Relaxed structures from a DFT study of Sr on La's site next to a vacancy of O in La2O3 (P-3m1)

They can include metastable forms and reference structures, such as a clean host or a free molecule. Learned potentials proposed many of the starting structures, and made any amorphous part.

A periodic cell (La47O71Sr, charge +1), relaxed in HSE06:
119
Lattice="0 13.5758 0 11.757 -6.7879 0 0 -6.7879 -12.2783" pbc="T T T"
O 0.09 -4.581 -11.563
O 3.83 -4.58 -11.563
O 1.96 5.748 -11.559
O 5.87 -7.916 -11.418
O 9.803 -7.93 -11.374
O 7.826 -4.515 -11.38
O 1.96 -1.144 -11.401
O 5.874 -1.142 -11.374
O 9.806 -1.128 -11.418
O 0.012 2.264 -11.362
O 3.907 2.265 -11.362
O 7.85 2.273 -11.38
La 5.825 -5.645 -10.768
La 0.015 -2.327 -10.763
La 3.905 -2.327 -10.763
La 9.852 1.143 -10.768
La 0.035 4.568 -10.762
La 3.884 4.568 -10.762
La 7.826 -9.039 -10.737
La 9.789 -5.655 -10.717
La 7.851 -2.251 -10.737
La 1.96 1.111 -10.725
La 5.888 1.133 -10.717
Sr 1.96 -5.666 -10.45
O 9.904 -10.245 -9.249
O 4.002 -6.839 -9.172
O 7.838 -6.788 -9.211
O 11.753 -6.793 -9.175
O 5.773 -3.457 -9.249
O 9.768 -3.379 -9.194
O 1.96 -3.327 -9.156
O 11.675 -0.051 -9.172
O 3.924 -0.005 -9.176
O 7.839 0 -9.21
O 5.908 3.409 -9.194
O 1.96 3.514 -9.226
La 9.836 -7.899 -7.706
La 3.928 -4.536 -7.673
La 7.824 -4.52 -7.709
La 11.747 -4.522 -7.688
La 1.96 -1.139 -7.695
La 5.841 -1.111 -7.706
La 9.782 -1.127 -7.715
La 3.929 2.266 -7.689
La 7.853 2.268 -7.709
La 11.748 2.252 -7.673
La 1.96 5.606 -7.668
La 5.894 5.661 -7.715
O 1.96 1.157 -7.055
O 11.75 -9.063 -6.999
O 5.887 -5.653 -7.001
O 9.783 -5.647 -7.032
O 3.926 -2.276 -6.999
O 7.776 -2.254 -7.041
O 11.741 -2.269 -7.001
O 5.893 1.141 -7.032
O 9.79 1.135 -7.001
O 3.935 4.519 -7.001
O 7.901 4.534 -7.041
O 1.96 7.874 -7.045
O 7.846 -4.499 -5.251
O 7.831 2.289 -5.251
O 9.85 -7.883 -5.199
O 3.893 -4.538 -5.234
O 11.738 -4.524 -5.222
O 9.77 -1.151 -5.245
O 1.96 -1.144 -5.219
O 5.827 -1.094 -5.199
O 3.938 2.264 -5.223
O 1.96 5.594 -5.186
O 5.906 5.637 -5.245
O 0.026 9.038 -5.234
La 5.886 -5.661 -4.583
La 9.756 -5.623 -4.611
La 0.009 -2.306 -4.605
La 3.911 -2.306 -4.605
La 11.701 -2.251 -4.607
La 7.787 -2.238 -4.604
La 1.96 1.133 -4.565
La 9.79 1.127 -4.583
La 5.92 1.165 -4.611
La 3.976 4.537 -4.607
La 7.889 4.55 -4.604
La 1.96 7.865 -4.587
O 5.883 -3.408 -3.101
O 7.854 0.018 -3.103
O 11.742 0.006 -3.092
O 9.794 3.38 -3.101
O 3.934 6.794 -3.093
O 7.822 6.806 -3.103
O 9.839 -3.418 -3.013
O 5.837 3.37 -3.013
O 1.96 10.22 -3.004
O 0.2 0.108 -2.863
O 3.72 0.108 -2.863
O 1.96 3.151 -2.864
La 11.642 -4.462 -1.635
La 1.96 -1.272 -1.633
La 5.869 -1.126 -1.552
La 4.035 2.325 -1.635
La 9.808 5.662 -1.552
La 7.813 -4.514 -1.545
La 9.78 -1.112 -1.542
La 11.753 2.232 -1.538
La 7.863 2.274 -1.545
La 1.96 5.642 -1.544
La 5.896 5.676 -1.542
La 3.923 9.02 -1.538
O 9.751 -5.662 -0.925
O 3.947 -2.306 -0.92
O 7.824 -2.248 -0.905
O 11.739 -2.225 -0.92
O 5.925 1.127 -0.925
O 9.797 1.133 -0.872
O 7.853 4.539 -0.905
O 11.729 4.482 -0.92
O 3.938 4.563 -0.92
O 1.96 7.895 -0.892
O 5.879 7.921 -0.872

A periodic cell (La47O71Sr, net moment 1 μB), relaxed in HSE06:
119
Lattice="0 13.5758 0 11.757 -6.7879 0 0 -6.7879 -12.2783" pbc="T T T"
O 11.736 -11.25 -11.371
O 5.867 -7.92 -11.393
O 9.766 -7.901 -11.403
O 3.94 -4.462 -11.371
O 7.827 -4.519 -11.386
O 11.752 -4.533 -11.39
O 5.911 -1.113 -11.403
O 9.809 -1.132 -11.393
O 3.925 2.254 -11.39
O 7.85 2.269 -11.386
O 1.96 5.572 -11.412
O 1.96 -1.179 -11.343
La 11.678 -9.011 -10.779
Sr 1.96 -5.722 -10.773
La 3.998 -2.223 -10.779
La 7.815 -9.045 -10.727
La 5.855 -5.651 -10.73
La 9.783 -5.639 -10.73
La 7.861 -2.257 -10.727
La 1.96 1.122 -10.722
La 5.894 1.149 -10.73
La 9.822 1.137 -10.73
La 0.008 4.517 -10.74
La 3.912 4.517 -10.74
O 9.78 -10.18 -9.195
O 7.862 -6.794 -9.203
O 5.896 -3.391 -9.195
O 9.789 -3.409 -9.202
O 0.008 0.028 -9.202
O 3.912 0.028 -9.202
O 7.815 -0.006 -9.203
O 1.96 3.375 -9.195
O 5.887 3.379 -9.202
O 4.026 -6.822 -9.13
O 11.651 -0.034 -9.13
La 9.803 -7.93 -7.698
La 4.015 -4.584 -7.664
La 7.874 -4.529 -7.686
La 5.873 -1.142 -7.698
La 9.801 -1.137 -7.689
La 11.662 2.204 -7.664
La 0.004 2.281 -7.679
La 3.916 2.281 -7.679
La 7.803 2.258 -7.686
La 1.96 5.683 -7.711
La 5.875 5.651 -7.689
La 1.96 -1.036 -7.643
O 0.048 -2.29 -7.086
O 3.871 -2.29 -7.086
O 1.96 7.982 -7.106
O 5.929 -5.665 -7
O 9.822 -5.664 -7.022
O 7.833 -2.273 -7.029
O 5.854 1.123 -7.022
O 9.748 1.123 -7
O 1.96 1.162 -6.986
O 0.01 4.529 -7.021
O 3.909 4.529 -7.021
O 7.844 4.515 -7.029
O 9.813 -7.94 -5.276
O 3.949 -4.543 -5.264
O 5.863 -1.152 -5.275
O 11.727 2.245 -5.264
O 1.96 5.7 -5.284
O 7.864 -4.531 -5.237
O 1.96 -1.105 -5.236
O 9.797 -1.133 -5.23
O 0.009 2.275 -5.217
O 3.91 2.275 -5.217
O 7.812 2.257 -5.237
O 5.879 5.655 -5.23
La 5.909 -5.659 -4.567
La 9.822 -5.674 -4.582
La 0.003 -2.27 -4.599
La 3.917 -2.27 -4.599
La 7.833 -2.273 -4.597
La 5.855 1.114 -4.582
La 9.767 1.129 -4.567
La 0.012 4.545 -4.586
La 3.907 4.545 -4.586
La 7.844 4.515 -4.597
La 1.96 7.944 -4.607
La 1.96 1.148 -4.534
O 11.713 -6.823 -3.105
O 5.883 -3.397 -3.092
O 3.963 -0.035 -3.105
O 7.826 -0.009 -3.073
O 9.793 3.391 -3.092
O 1.96 3.475 -3.075
O 0.016 6.805 -3.071
O 3.904 6.805 -3.071
O 7.851 6.779 -3.073
O 1.96 10.151 -3.116
O 9.785 -3.384 -3.044
O 5.891 3.405 -3.044
La 7.858 -4.515 -1.551
La 5.868 -1.133 -1.561
La 9.767 -1.124 -1.578
La 11.753 2.245 -1.554
La 7.818 2.273 -1.551
La 1.96 5.662 -1.554
La 5.909 5.664 -1.578
La 9.809 5.655 -1.561
La 3.924 9.033 -1.554
La 1.96 -1.146 -1.548
La -0.001 2.283 -1.523
La 3.92 2.283 -1.523
O 1.96 1.122 -1.027
O 9.812 -5.657 -0.891
O 3.924 -2.281 -0.915
O 7.828 -2.262 -0.892
O 11.735 -2.226 -0.902
O 5.865 1.13 -0.891
O 9.784 1.138 -0.907
O 7.849 4.526 -0.892
O 11.752 4.507 -0.915
O 3.942 4.562 -0.902
O 1.96 7.909 -0.874
O 5.892 7.926 -0.907

A periodic cell (La47O71Sr, charge -1), relaxed in HSE06:
119
Lattice="0 13.5758 0 11.757 -6.7879 0 0 -6.7879 -12.2783" pbc="T T T"
O 11.698 -11.27 -11.435
O 5.878 -7.921 -11.395
O 9.776 -7.9 -11.4
O 3.98 -4.482 -11.434
O 7.836 -4.52 -11.384
O 1.96 -1.142 -11.415
O 5.902 -1.112 -11.4
O 9.8 -1.133 -11.395
O 0.002 2.264 -11.395
O 3.919 2.264 -11.395
O 7.842 2.268 -11.384
O 1.961 5.582 -11.418
La 11.724 -9.043 -10.787
Sr 1.96 -5.674 -10.773
La 3.954 -2.255 -10.787
La 7.832 -9.044 -10.725
La 5.862 -5.653 -10.736
La 9.797 -5.645 -10.726
La 7.846 -2.257 -10.725
La 1.96 1.122 -10.729
La 5.881 1.143 -10.726
La 9.816 1.135 -10.736
La 0.01 4.531 -10.737
La 3.911 4.53 -10.737
O 9.773 -10.178 -9.194
O 7.863 -6.795 -9.205
O 5.905 -3.39 -9.194
O 9.797 -3.407 -9.202
O 0.006 0.048 -9.202
O 3.915 0.048 -9.202
O 7.815 -0.008 -9.205
O 1.96 3.384 -9.198
O 5.881 3.381 -9.201
O 4.024 -6.846 -9.138
O 11.654 -0.059 -9.138
La 9.799 -7.929 -7.692
La 3.97 -4.552 -7.661
La 7.859 -4.529 -7.69
La 5.879 -1.141 -7.693
La 9.812 -1.132 -7.693
La 11.708 2.236 -7.66
La 0.006 2.27 -7.682
La 3.915 2.27 -7.682
La 7.819 2.259 -7.69
La 1.96 5.68 -7.705
La 5.866 5.656 -7.693
La 1.961 -1.08 -7.64
O 5.921 -5.665 -7.007
O 9.813 -5.664 -7.022
O 0.015 -2.265 -7.02
O 3.906 -2.265 -7.02
O 7.839 -2.272 -7.03
O 5.865 1.124 -7.022
O 9.758 1.123 -7.007
O 1.961 1.167 -6.984
O 0.016 4.522 -7.014
O 3.905 4.522 -7.014
O 7.839 4.516 -7.031
O 1.96 7.947 -7.041
O 9.789 -7.93 -5.259
O 5.888 -1.143 -5.259
O 1.961 5.687 -5.263
O 3.941 -4.53 -5.237
O 7.853 -4.529 -5.243
O 1.961 -1.108 -5.203
O 9.807 -1.134 -5.236
O 0 2.266 -5.219
O 3.921 2.266 -5.218
O 7.825 2.259 -5.243
O 11.737 2.259 -5.236
O 5.871 5.654 -5.236
La 11.75 -9.043 -4.582
La 5.898 -5.661 -4.577
La 9.808 -5.67 -4.583
La 3.928 -2.256 -4.583
La 7.848 -2.273 -4.596
La 5.871 1.117 -4.583
La 9.78 1.127 -4.577
La 0.016 4.534 -4.584
La 3.905 4.534 -4.585
La 7.83 4.515 -4.596
La 1.96 7.939 -4.593
La 1.961 1.154 -4.544
O 11.691 -6.816 -3.1
O 5.898 -3.394 -3.075
O 9.771 -3.391 -3.062
O 3.987 -0.028 -3.1
O 7.853 -0.008 -3.073
O 5.907 3.397 -3.062
O 9.78 3.394 -3.075
O 1.961 3.458 -3.116
O 0.006 6.809 -3.073
O 3.915 6.809 -3.073
O 7.825 6.78 -3.073
O 1.961 10.165 -3.085
La 7.843 -4.516 -1.552
La 5.882 -1.135 -1.561
La 9.78 -1.121 -1.569
La 7.835 2.272 -1.552
La 1.961 5.669 -1.572
La 5.898 5.667 -1.57
La 9.796 5.653 -1.561
La 0 9.046 -1.557
La 3.921 9.046 -1.557
La 11.743 -4.521 -1.547
La 1.961 -1.143 -1.545
La 3.935 2.267 -1.546
O 1.961 1.128 -1.057
O 9.785 -5.667 -0.907
O 3.931 -2.269 -0.916
O 7.84 -2.263 -0.889
O 11.746 -2.239 -0.94
O 5.893 1.121 -0.907
O 9.796 1.139 -0.901
O 3.932 4.549 -0.94
O 7.838 4.525 -0.889
O 11.747 4.52 -0.916
O 1.96 7.925 -0.896
O 5.882 7.927 -0.9

A periodic cell (La47O71Sr, charge +1), relaxed in DD-r2SCAN (22.5% exact exchange):
119
Lattice="0 13.59 0 11.7693 -6.795 0 0 -6.795 -12.2225" pbc="T T T"
O 0.093 -4.59 -11.507
O 3.83 -4.59 -11.507
O 1.961 5.758 -11.506
O 5.875 -7.926 -11.365
O 1.961 -1.149 -11.353
O 9.817 -1.131 -11.365
O 9.812 -7.941 -11.32
O 7.834 -4.524 -11.322
O 5.88 -1.146 -11.32
O 0.012 2.266 -11.309
O 3.911 2.266 -11.309
O 7.858 2.271 -11.322
La 7.834 -9.051 -10.683
La 5.831 -5.656 -10.714
La 9.801 -5.665 -10.664
La 0.016 -2.327 -10.711
La 3.907 -2.327 -10.711
La 7.858 -2.256 -10.683
La 1.961 1.108 -10.671
La 5.891 1.13 -10.664
La 9.861 1.139 -10.714
La 0.033 4.57 -10.71
La 3.89 4.57 -10.71
Sr 1.961 -5.674 -10.394
O 9.904 -10.251 -9.203
O 7.838 -6.798 -9.171
O 5.788 -3.456 -9.203
O 9.791 -3.382 -9.156
O 7.854 -0.003 -9.171
O 5.901 3.413 -9.156
O 1.961 3.508 -9.186
O 4 -6.846 -9.13
O 1.961 -3.333 -9.116
O 11.692 -0.051 -9.13
O -0.001 -0.017 -9.147
O 3.924 -0.017 -9.147
La 9.842 -7.916 -7.678
La 7.831 -4.53 -7.681
La 11.759 -4.525 -7.666
La 1.961 -1.144 -7.668
La 5.85 -1.121 -7.678
La 9.795 -1.132 -7.683
La 3.933 2.27 -7.666
La 7.861 2.265 -7.681
La 5.897 5.663 -7.683
La 3.931 -4.541 -7.643
La 11.761 2.254 -7.643
La 1.961 5.617 -7.636
O 11.761 -9.074 -6.971
O 5.892 -5.661 -6.975
O 9.795 -5.658 -7.011
O 3.931 -2.279 -6.971
O 7.79 -2.262 -7.014
O 11.757 -2.273 -6.972
O 5.897 1.137 -7.011
O 9.8 1.134 -6.975
O 1.961 1.156 -7.035
O 3.935 4.522 -6.972
O 7.903 4.533 -7.014
O 1.961 7.886 -7.015
O 9.854 -7.897 -5.173
O 3.9 -4.542 -5.205
O 7.855 -4.512 -5.225
O 11.75 -4.531 -5.201
O 9.784 -1.154 -5.216
O 1.961 -1.147 -5.194
O 5.838 -1.102 -5.173
O 3.942 2.264 -5.201
O 7.837 2.283 -5.225
O 1.961 5.604 -5.156
O 5.908 5.641 -5.216
O 0.023 9.048 -5.205
La 5.892 -5.669 -4.558
La 9.771 -5.636 -4.586
La 0.007 -2.306 -4.576
La 3.916 -2.306 -4.576
La 11.718 -2.258 -4.577
La 7.803 -2.249 -4.577
La 1.961 1.132 -4.555
La 9.8 1.126 -4.558
La 5.921 1.159 -4.586
La 3.974 4.537 -4.577
La 7.889 4.546 -4.577
La 1.961 7.88 -4.558
O 5.891 -3.415 -3.084
O 7.86 0.012 -3.083
O 11.754 0.005 -3.075
O 9.801 3.38 -3.084
O 3.939 6.8 -3.075
O 7.832 6.807 -3.083
O 9.84 -3.422 -3.006
O 5.852 3.373 -3.006
O 1.961 10.22 -2.999
O 0.187 0.1 -2.869
O 3.736 0.1 -2.869
O 1.961 3.166 -2.869
La 11.655 -4.471 -1.63
La 1.961 -1.272 -1.629
La 5.877 -1.131 -1.556
La 4.037 2.324 -1.63
La 9.815 5.664 -1.556
La 7.821 -4.522 -1.544
La 9.788 -1.116 -1.543
La 11.765 2.232 -1.538
La 7.871 2.273 -1.544
La 1.961 5.647 -1.55
La 5.904 5.679 -1.543
La 3.928 9.027 -1.538
O 9.765 -5.668 -0.926
O 3.947 -2.308 -0.925
O 7.832 -2.255 -0.904
O 11.75 -2.234 -0.926
O 5.927 1.127 -0.926
O 9.807 1.131 -0.872
O 7.861 4.54 -0.904
O 11.745 4.487 -0.925
O 3.942 4.561 -0.926
O 1.961 7.901 -0.895
O 5.885 7.926 -0.872

A periodic cell (La47O71Sr, net moment 1 μB), relaxed in DD-r2SCAN (22.5% exact exchange):
119
Lattice="0 13.59 0 11.7693 -6.795 0 0 -6.795 -12.2225" pbc="T T T"
O 1.961 5.577 -11.357
O 11.751 -11.263 -11.311
O 5.875 -7.928 -11.339
O 9.777 -7.91 -11.347
O 3.941 -4.468 -11.311
O 7.836 -4.524 -11.332
O 11.764 -4.537 -11.334
O 1.961 -1.177 -11.287
O 5.915 -1.115 -11.347
O 9.817 -1.133 -11.339
O 3.928 2.258 -11.334
O 7.856 2.271 -11.332
La 7.824 -9.056 -10.674
La 11.691 -9.021 -10.721
Sr 1.961 -5.732 -10.716
La 5.861 -5.658 -10.677
La 9.794 -5.645 -10.677
La 7.868 -2.261 -10.674
La 4.001 -2.226 -10.721
La 1.961 1.127 -10.67
La 5.898 1.15 -10.677
La 9.831 1.137 -10.677
La 0.007 4.525 -10.686
La 3.916 4.525 -10.686
O 9.787 -10.19 -9.154
O 7.866 -6.801 -9.162
O 5.905 -3.395 -9.154
O 9.799 -3.409 -9.16
O 0.004 0.027 -9.16
O 3.919 0.027 -9.16
O 7.826 -0.006 -9.162
O 1.961 3.38 -9.154
O 5.893 3.386 -9.16
O 4.02 -6.831 -9.097
O 11.672 -0.036 -9.097
La 9.813 -7.936 -7.668
La 7.878 -4.534 -7.658
La 5.879 -1.141 -7.668
La 9.809 -1.14 -7.66
La 0.003 2.284 -7.65
La 3.92 2.284 -7.65
La 7.814 2.261 -7.658
La 1.961 5.687 -7.685
La 5.883 5.655 -7.66
La 4.015 -4.589 -7.64
La 1.961 -1.037 -7.618
La 11.677 2.206 -7.64
O 0.047 -2.292 -7.06
O 3.875 -2.292 -7.06
O 1.961 7.989 -7.076
O 5.93 -5.671 -6.976
O 9.829 -5.669 -6.995
O 7.839 -2.275 -7.001
O 5.863 1.126 -6.995
O 9.762 1.124 -6.976
O 1.961 1.162 -6.961
O 0.008 4.534 -6.994
O 3.914 4.534 -6.994
O 7.853 4.52 -7.001
O 1.961 5.703 -5.257
O 9.825 -7.946 -5.246
O 3.951 -4.547 -5.238
O 7.869 -4.535 -5.21
O 5.867 -1.151 -5.246
O 1.961 -1.107 -5.21
O 9.806 -1.134 -5.203
O 11.741 2.248 -5.238
O 0.009 2.277 -5.193
O 3.914 2.277 -5.193
O 7.823 2.26 -5.21
O 5.886 5.661 -5.203
La 9.83 -5.676 -4.556
La 0.003 -2.273 -4.575
La 3.919 -2.273 -4.575
La 7.839 -2.275 -4.57
La 5.862 1.119 -4.556
La 0.011 4.548 -4.56
La 3.912 4.548 -4.56
La 7.852 4.52 -4.57
La 1.961 7.948 -4.583
La 5.913 -5.665 -4.542
La 1.961 1.149 -4.508
La 9.779 1.13 -4.542
O 11.732 -6.824 -3.086
O 5.886 -3.4 -3.077
O 3.96 -0.029 -3.086
O 7.832 -0.007 -3.059
O 9.806 3.395 -3.077
O 1.961 3.47 -3.058
O 0.015 6.81 -3.059
O 3.908 6.81 -3.059
O 7.86 6.788 -3.059
O 1.961 10.164 -3.099
O 9.797 -3.389 -3.037
O 5.895 3.406 -3.037
La 7.865 -4.522 -1.551
La 5.874 -1.133 -1.56
La 9.78 -1.126 -1.577
La 7.827 2.273 -1.551
La 11.765 2.251 -1.554
La 1.961 5.668 -1.55
La 5.912 5.669 -1.577
La 9.818 5.661 -1.56
La 3.927 9.046 -1.554
La 1.961 -1.145 -1.548
La 0.003 2.283 -1.521
La 3.92 2.283 -1.521
O 1.961 1.122 -1.018
O 9.822 -5.663 -0.892
O 3.929 -2.282 -0.915
O 7.838 -2.265 -0.895
O 11.747 -2.23 -0.901
O 5.87 1.132 -0.892
O 9.795 1.139 -0.909
O 7.854 4.53 -0.895
O 11.763 4.513 -0.915
O 3.945 4.565 -0.901
O 1.961 7.919 -0.875
O 5.897 7.934 -0.909

A periodic cell (La47O71Sr, charge -1), relaxed in DD-r2SCAN (22.5% exact exchange):
119
Lattice="0 13.59 0 11.7693 -6.795 0 0 -6.795 -12.2225" pbc="T T T"
O 11.714 -11.284 -11.378
O 3.979 -4.489 -11.378
O 1.961 -1.142 -11.362
O 1.961 5.586 -11.364
O 5.883 -7.93 -11.34
O 9.784 -7.909 -11.344
O 7.843 -4.525 -11.328
O 5.908 -1.114 -11.344
O 9.809 -1.135 -11.34
O 0.001 2.265 -11.34
O 3.922 2.265 -11.34
O 7.85 2.269 -11.328
La 7.839 -9.054 -10.672
La 11.736 -9.053 -10.73
Sr 1.961 -5.687 -10.721
La 5.865 -5.658 -10.683
La 9.806 -5.651 -10.673
La 3.956 -2.259 -10.73
La 7.853 -2.259 -10.672
La 1.961 1.123 -10.678
La 5.887 1.143 -10.673
La 9.828 1.137 -10.683
La 0.009 4.535 -10.684
La 3.914 4.535 -10.684
O 9.787 -10.189 -9.155
O 7.866 -6.802 -9.163
O 5.905 -3.394 -9.155
O 9.807 -3.408 -9.161
O 0.005 0.04 -9.161
O 3.918 0.04 -9.161
O 7.826 -0.007 -9.163
O 1.961 3.386 -9.157
O 5.885 3.387 -9.161
O 4.016 -6.848 -9.103
O 11.676 -0.053 -9.103
La 9.812 -7.937 -7.664
La 7.865 -4.535 -7.663
La 5.881 -1.142 -7.664
La 9.818 -1.135 -7.664
La 0.005 2.274 -7.653
La 3.917 2.274 -7.653
La 7.827 2.26 -7.663
La 1.961 5.687 -7.679
La 5.874 5.66 -7.664
La 3.97 -4.558 -7.635
La 1.962 -1.082 -7.612
La 11.722 2.237 -7.635
O 5.924 -5.672 -6.982
O 9.822 -5.669 -6.997
O 0.014 -2.268 -6.991
O 3.909 -2.268 -6.991
O 7.844 -2.274 -7.005
O 5.87 1.126 -6.997
O 9.768 1.123 -6.982
O 1.961 1.168 -6.958
O 0.013 4.528 -6.989
O 3.91 4.528 -6.989
O 7.848 4.521 -7.005
O 1.961 7.953 -7.009
O 9.8 -7.937 -5.23
O 3.943 -4.536 -5.208
O 7.859 -4.534 -5.217
O 1.961 -1.11 -5.175
O 5.892 -1.142 -5.23
O 9.813 -1.136 -5.21
O -0.001 2.269 -5.192
O 3.924 2.269 -5.192
O 7.833 2.261 -5.217
O 11.749 2.26 -5.208
O 1.961 5.689 -5.233
O 5.879 5.659 -5.21
La 11.762 -9.055 -4.557
La 5.902 -5.667 -4.552
La 9.816 -5.674 -4.558
La 3.93 -2.26 -4.557
La 7.853 -2.275 -4.57
La 5.876 1.121 -4.558
La 9.79 1.128 -4.552
La 0.013 4.539 -4.559
La 3.91 4.539 -4.559
La 7.839 4.52 -4.57
La 1.961 7.945 -4.567
La 1.961 1.154 -4.516
O 11.709 -6.819 -3.083
O 5.902 -3.398 -3.063
O 9.781 -3.394 -3.052
O 3.983 -0.025 -3.083
O 7.856 -0.007 -3.06
O 5.911 3.401 -3.052
O 9.79 3.397 -3.063
O 1.961 3.454 -3.094
O 0.001 6.814 -3.061
O 3.922 6.814 -3.061
O 7.836 6.788 -3.06
O 1.961 10.176 -3.07
La 7.851 -4.522 -1.551
La 5.887 -1.135 -1.559
La 9.79 -1.123 -1.568
La 7.841 2.273 -1.551
La 11.768 2.261 -1.557
La 1.961 5.673 -1.57
La 5.902 5.672 -1.568
La 9.805 5.66 -1.559
La 3.924 9.056 -1.557
La 11.758 -4.528 -1.545
La 1.961 -1.143 -1.547
La 3.934 2.267 -1.545
O 1.961 1.127 -1.05
O 9.795 -5.673 -0.908
O 3.935 -2.272 -0.917
O 7.847 -2.266 -0.891
O 11.756 -2.241 -0.941
O 5.897 1.122 -0.908
O 9.805 1.14 -0.901
O 7.845 4.529 -0.891
O 11.757 4.523 -0.917
O 3.936 4.554 -0.941
O 1.961 7.934 -0.899
O 5.887 7.935 -0.901

A periodic cell (La47O71Sr, charge +1), relaxed in r2SCAN:
119
Lattice="0 13.632 0 11.8057 -6.816 0 0 -6.816 -12.2535" pbc="T T T"
O 0.093 -4.604 -11.535
O 3.842 -4.604 -11.535
O 1.968 5.776 -11.534
O 5.892 -7.95 -11.394
O 7.859 -4.537 -11.351
O 1.967 -1.154 -11.381
O 9.848 -1.134 -11.394
O 7.882 2.279 -11.351
O 9.842 -7.966 -11.349
O 5.899 -1.149 -11.349
O 0.012 2.271 -11.337
O 3.923 2.271 -11.337
La 7.857 -9.078 -10.708
La 5.85 -5.673 -10.738
La 9.831 -5.682 -10.69
La 0.015 -2.335 -10.736
La 3.92 -2.335 -10.736
La 7.884 -2.262 -10.708
La 1.968 1.11 -10.697
La 5.91 1.134 -10.69
La 9.891 1.143 -10.738
La 0.034 4.583 -10.735
La 3.901 4.583 -10.735
Sr 1.968 -5.692 -10.422
O 9.935 -10.282 -9.227
O 4.012 -6.867 -9.152
O 7.861 -6.818 -9.196
O 11.804 -6.835 -9.17
O 5.806 -3.466 -9.227
O 9.823 -3.391 -9.18
O 11.729 -0.051 -9.151
O 3.936 -0.019 -9.17
O 7.88 -0.002 -9.196
O 5.918 3.425 -9.18
O 1.968 3.52 -9.209
O 1.968 -3.345 -9.137
La 9.873 -7.94 -7.7
La 3.943 -4.555 -7.663
La 7.855 -4.543 -7.703
La 11.795 -4.539 -7.687
La 1.968 -1.149 -7.69
La 5.868 -1.124 -7.7
La 9.826 -1.135 -7.704
La 3.945 2.277 -7.687
La 7.886 2.273 -7.703
La 11.797 2.261 -7.663
La 1.967 5.633 -7.657
La 5.915 5.681 -7.704
O 1.968 1.159 -7.054
O 11.797 -9.103 -6.989
O 5.911 -5.678 -6.992
O 9.825 -5.676 -7.03
O 3.943 -2.287 -6.989
O 7.813 -2.269 -7.033
O 11.793 -2.281 -6.989
O 5.915 1.141 -7.03
O 9.83 1.138 -6.992
O 3.948 4.535 -6.989
O 7.927 4.547 -7.033
O 1.968 7.909 -7.032
O 9.885 -7.921 -5.187
O 3.912 -4.556 -5.218
O 7.88 -4.525 -5.239
O 11.786 -4.546 -5.216
O 1.967 -1.151 -5.208
O 9.814 -1.158 -5.229
O 5.856 -1.105 -5.187
O 3.954 2.27 -5.216
O 7.861 2.291 -5.239
O 1.968 5.62 -5.168
O 5.927 5.658 -5.229
O 0.023 9.076 -5.218
La 5.91 -5.686 -4.567
La 9.801 -5.654 -4.596
La 0.006 -2.313 -4.586
La 3.929 -2.313 -4.585
La 7.826 -2.255 -4.587
La 11.754 -2.265 -4.586
La 1.968 1.136 -4.565
La 9.83 1.13 -4.567
La 5.94 1.162 -4.596
La 3.986 4.551 -4.586
La 7.915 4.561 -4.587
La 1.968 7.903 -4.567
O 5.909 -3.425 -3.093
O 7.884 0.013 -3.092
O 11.79 0.005 -3.083
O 9.831 3.391 -3.092
O 3.951 6.821 -3.083
O 7.856 6.829 -3.092
O 9.87 -3.433 -3.013
O 5.87 3.384 -3.013
O 1.968 10.251 -3.005
O 0.185 0.099 -2.876
O 3.75 0.099 -2.877
O 1.968 3.177 -2.876
La 7.846 -4.534 -1.55
La 11.693 -4.487 -1.635
La 1.968 -1.274 -1.634
La 5.893 -1.133 -1.562
La 4.048 2.33 -1.635
La 7.895 2.282 -1.55
La 1.967 5.662 -1.555
La 9.848 5.683 -1.562
La 9.818 -1.12 -1.549
La 11.802 2.238 -1.544
La 5.922 5.696 -1.549
La 3.939 9.054 -1.544
O 9.795 -5.685 -0.927
O 3.959 -2.315 -0.926
O 7.855 -2.261 -0.906
O 11.786 -2.241 -0.927
O 5.946 1.131 -0.927
O 9.837 1.135 -0.874
O 11.782 4.501 -0.926
O 3.955 4.575 -0.927
O 7.886 4.555 -0.906
O 1.968 7.923 -0.896
O 5.904 7.951 -0.874
